Calculated properties

gas-phase reaction SiH3(NHtBu) → SiH2 + tBuNH2 by transition-state theory on r2SCAN-D4//PBE0-D3(BJ) (remark: not checked against measurements; the saddle lies below the separated products) => lg(k∞/s⁻¹) at T = 200 °C -16.5, lg(k∞/s⁻¹) at T = 300 °C -11.3, lg(k∞/s⁻¹) at T = 400 °C -7.6
the gas-phase reaction AlCl2(O2CH) → AlHCl2 + CO2 by transition-state theory on ωB97M(2)//PBE0-D3(BJ) (remark: not checked against measurements) => lg(k∞/s⁻¹) at T = 200 °C -7.4, lg(k∞/s⁻¹) at T = 300 °C -3.7, lg(k∞/s⁻¹) at T = 400 °C -1.1